Computed values

MACE-MPA-0 (machine-learned potential) gives CoCu2 [P-3m1] a bulk modulus B of 150 GPa.